{"formula": "orthorhombic Ru6Al5P(001)", "sg": "Immm", "case": "12.5 Å slab", "xc": "r2SCAN+D3(BJ)-ATM", "calculated electronic band gap [eV]": 0.0}
{"formula": "orthorhombic CdZn2S3(100)", "sg": "Imm2", "case": "9.7 Å slab", "xc": "HISS", "calculated electronic band gap [eV]": 3.6}
{"formula": "orthorhombic ZnGaNO", "sg": "Pmc2_1", "xc": "HSE12s", "calculated electronic band gap [eV]": 2.9}
{"formula": "tetragonal MoRh2Al(110)", "sg": "P4/mmm", "case": "7.9 Å slab", "xc": "hybrid DFT (HSE06)", "calculated electronic band gap [eV]": 0.0}